[RPBE//r2SCAN+rVV10] initially unpassivated InP(110) with fluorine adsorbed to an areal density of 5.4 atoms/nm², removal of one surface atom as In(g), 1.47 nm² cell (remark: not checked against measurements; a rebuilt layer, which a real surface needn't reach; an upper bound): removal energy (at the easiest site found, with any ligands taken from the surface) = 4.13 eV
[r2SCAN molecular dynamics] bare monoclinic HfO2(-111), one impact of a neutral 5 eV O atom, incident along the normal, aimed at a point 0.1 Å from the highest Hf atom, on a line that passes 1.69 Å from O at the top and 0.10 Å from Hf 0.9 Å below the top, slab at 0 K, at the moment of the greatest force on the projectile (remark: one trajectory, not a mean): force on the projectile = 29.4 eV/Å, distance from the projectile to the nearest Hf atom = 1.53 Å, depth of the projectile (below the host's highest atom, negative above it) = -0.62 Å
[PBEsol on HSE06 geometries] GaN/SiO2 heterostructure formed on the polar surfaces of GaN, interstitial H (charge -1; 2.0 Å into the GaN from the interface at the N face (000-1) of GaN; nearest its centre are H at 0.0 Å, Ga at 1.7 Å and Ga at 1.8 Å) in a stack (remark: atoms' shifts narrowly missed their lab check; one small model of the interface): initial-state Ga 2p binding-energy shift caused by the defect (one atom 3.6 Å from the defect's centre) = -0.46 eV, initial-state O 1s binding-energy shift caused by the defect (one atom 3.7 Å from the defect's centre) = -0.61 eV, initial-state Ga 2p binding-energy shift caused by the defect (one atom 3.7 Å from the defect's centre) = -0.45 eV
[r2SCAN+rVV10] Ga-substituted wurtzite AlN (8.33% cation-site substitution), stress-free, one quasi-random Al44Ga4N48 cell, uniform polarization reversal through the layered hexagonal structure: volume per cation site (at the transition state) = 19.71 Å³, c/a ratio (at the transition state) = 1.296, calculated band gap (at the transition state) = 3.72 eV
[r2SCAN+rVV10] H-Si(111) surface with each top Si atom singly terminated, etch step (*Si)SiHCl2 + HF(g) → *SiH + SiHCl2F(g) (HF breaking the last Si-Si back bond), 1.15 nm² cell (remark: its k-points omit Γ, so the gap may be too wide): highest occupied level of the slab (before the step, relative to vacuum) = -5.32 eV, lowest unoccupied level of the slab (before the step, relative to vacuum) = -3.88 eV, highest occupied level of the slab (after the step, with any gaseous product gone, relative to vacuum) = -5.05 eV
[ωB97M-V/SMD//B3LYP-D4] the second transition state in the aqueous oxidation of the Si-Si bond of Si(SiH3)2(OH)-SiH3 (a cluster model of silicon) by HO2⁻, 3 further explicit waters, etchant at 1 mol/L, multistep oxidation; at this point: Si-O forms, Si-Si breaks, O-O breaks and H transfer: Si-Si Wiberg bond order (bond to the leaving group) = 0.64, intrinsic atomic orbital charge on the central Si = 0.81 e, intrinsic atomic orbital charge on the leaving Si = 0.24 e
[binary-encounter-Bethe (BEB) theory on Hartree-Fock orbitals with an ωB97M-V threshold] gaseous YF, name: yttrium monofluoride (remark: not checked against measurements; Hartree-Fock's electronic state may differ from DFT's): total electron-impact ionization cross section at 8 eV = 0.940 Å², total electron-impact ionization cross section at 10 eV = 2.21 Å², total electron-impact ionization cross section at 12 eV = 3.16 Å², total electron-impact ionization cross section at 15 eV = 4.11 Å², total electron-impact ionization cross section at 20 eV = 5.14 Å², total electron-impact ionization cross section at 30 eV = 6.11 Å²
[LDA on r2SCAN+rVV10 geometries] freestanding Hf0.5Zr0.5O2 membrane with (010) faces and 6 cation layers, derived from the polar oIII polymorph (Pca2_1), polar axis c, Hf and Zr in alternate planes, with 4 H2O taken up on each face per 27 Å² cell (remark: the same calculation in r2SCAN+rVV10 missed its lab check): surface energy (mean of both faces, relative to the crystal and free H2O at 0 K) = -1.77 J/m², energy change from the bare film (per H2O taken up, negative if favorable) = -1.575 eV